First-principles data

OH-covered a-SiO2 with 4.1 OH sites per nm², reaction O-H* + O-Ti(C5H5)(NMe2)2* → (O)2Ti(C5H5)(NMe2)* + HNMe2 (later ligand exchange; following O-H* + TiCp(NMe2)3 → O-Ti(C5H5)(NMe2)2* + HNMe2; the grafted Ti is bonded to one O of the surface), in-plane supercell area of 1.45 nm²; transition-state theory on r2SCAN+rVV10 (remark: this method missed its lab check on barriers; one patch of a glass that a learned potential made); log₁₀(k/s⁻¹) for barrier crossing at 100 °C 9.4; log₁₀(k/s⁻¹) for barrier crossing at 200 °C 10.1; log₁₀(k/s⁻¹) for barrier crossing at 300 °C 10.5; log₁₀(k/s⁻¹) for barrier crossing at 400 °C 10.9
otherwise clean Si(001)-2×1 under +3.0% in-plane strain, reaction SiH3* → SiH2* + H* (decomposition of an adsorbed fragment; the group's H moves to a surface Si atom that is two bonds from its site) at the two atoms of one dimer (Si-SiH3 and Si-H), A = 2.51 nm² per surface cell; transition-state theory on r2SCAN+rVV10 (remark: this method missed its lab check on barriers; a bare dimer is flat rather than buckled in some state; a spin crossing wasn't calculated; on this stretched face a flat dimer may be lower); log10 kIS→TS (k in s⁻¹, IS = start of the path) at 400 °C 6.3; log10 kIS→TS (k in s⁻¹, IS = start of the path) at 600 °C 7.6; log10 kIS→TS (k in s⁻¹, IS = start of the path) at 800 °C 8.5; log10 kIS→TS (k in s⁻¹, IS = start of the path) at 1000 °C 9.1
β-Si3N4(0001) (Cl: 6.0 nm⁻², NH: 6.0 nm⁻²), etch step (*N)2(*NH)SiCl + HF(g) + H2O(g) → (*N)2(*NH)SiF + HCl(g) + H2O(g) (HF replacing Cl, with H2O as the proton's relay), simulation cell of 1.50 nm²; transition-state theory on rev-vdW-DF2//r2SCAN+rVV10 (remark: r2SCAN+rVV10 missed its lab check on barriers); log10(k/s⁻¹) for barrier crossing from the adsorbed state at 25 °C -10.1; log10(k/s⁻¹) for barrier crossing from the adsorbed state at 250 °C -1.2; log10(k/s⁻¹) for barrier crossing from the adsorbed state at 600 °C 3.5
dimerized Ge(100)-(2×1), θ(H) = 1 ML, one H on every dimer atom, reaction Ge-H* + MgCp2 → Ge-Mg(C5H5)* + CpH (ligand exchange on a hydrogen-ended surface), A = 1.28 nm² per surface cell; transition-state theory on HSE06-D3(BJ)//r2SCAN+rVV10 (remark: not checked against measurements); log10(k/s⁻¹) from the adsorbed state at 100 °C -0.8; log10(k/s⁻¹) from the adsorbed state at 200 °C 2.1; log10(k/s⁻¹) from the adsorbed state at 300 °C 4.0; log10(k/s⁻¹) from the adsorbed state at 400 °C 5.4
monoclinic ZrO2(-111) bearing 4.5 bridging OH per nm² (hydroxylated), reaction O-Zr(OtBu)3* + H2O → O-Zr(OH)(OtBu)2* + tBuOH (co-reactant's ligand exchange; following O-H* + Zr(OtBu)4 → O-Zr(OtBu)3* + tBuOH; the grafted Zr is bonded to two O of the surface), in-plane supercell area of 1.33 nm²; transition-state theory on rev-vdW-DF2//r2SCAN+rVV10 (remark: r2SCAN+rVV10 missed its lab check on barriers; a higher saddle may lie on the way; the barrier may be largely the molecule's release from another site); log10(k/s⁻¹) from the adsorbed state at 400 °C 6.0
2×1 reconstruction of the clean Si(001) surface, reaction Ge2H6(g) → Ge2H5* + H* (dissociative adsorption) at neighbouring atoms of two dimers in one row (bare Ge and bare Ge), A = 2.36 nm² per surface cell; transition-state theory on r2SCAN+rVV10 (remark: this method missed its lab check on barriers); log10(k/s⁻¹) from the adsorbed state at 800 °C 9.9; log10(k/s⁻¹) from the adsorbed state at 1000 °C 10.1
clean (10-10) face of GaN, reaction Mg(C5H5)2(g) → MgC5H5* + C5H5* (dissociative adsorption; MgC5H5 goes to the N atom and C5H5 to the Ga atom) at two top atoms that face each other across a trough (bare Ga and bare N), A = 1.32 nm² per surface cell; transition-state theory on r2SCAN+rVV10 (remark: this method missed its lab check on barriers; a higher saddle may lie on the way; a lower path may exist; crowded by its periodic images; the saddle covers only a later part of the step); log10 kIS→TS (k in s⁻¹, IS = start of the path) at 700 °C 10.8; log10 kIS→TS (k in s⁻¹, IS = start of the path) at 900 °C 11.2; log10 kIS→TS (k in s⁻¹, IS = start of the path) at 1100 °C 11.4
monoclinic HfO2(001) bearing 7.6 bridging OH per nm² (hydroxylated), reaction O-AlMe2* + H2O → O-AlMe(OH)* + CH4 (co-reactant's ligand exchange; following O-H* + AlMe3 → O-AlMe2* + CH4; the grafted Al is bonded to two O and one OH of the surface), in-plane supercell area of 1.06 nm²; transition-state theory on r2SCAN+rVV10 (remark: this method missed its lab check on barriers; the barrier may be largely the molecule's release from another site); log10(k/s⁻¹) from the adsorbed state at 400 °C 5.3
otherwise adsorbate-free InN(10-10) surface, reaction Ga(CH3)2* + H* → GaCH3* + CH4(g) (elimination from an adsorbed fragment; the group's CH3 leaves with the other site's H) at two bonded surface atoms (In-H and N-Ga(CH3)2), A = 1.61 nm² per surface cell; transition-state theory on RPBE//r2SCAN+rVV10 (remark: not checked against measurements; a carrier lies partly on the slab's underside; the surface rearranged as it relaxed); log10 of the rate constant in s⁻¹ at 400 °C 1.0; log10 of the rate constant in s⁻¹ at 550 °C 3.2; log10 of the rate constant in s⁻¹ at 700 °C 4.7
otherwise adsorbate-free InAs(110) surface, reaction C2H5* + H* → C2H6(g) (recombinative desorption) at two bonded surface atoms (In-C2H5 and As-H), A = 1.57 nm² per surface cell; transition-state theory on HSE06-D3(BJ)//r2SCAN+rVV10 (remark: r2SCAN+rVV10 missed its lab check on barriers); log10 of the rate constant in s⁻¹ at 400 °C 1.8; log10 of the rate constant in s⁻¹ at 550 °C 3.8; log10 of the rate constant in s⁻¹ at 700 °C 5.2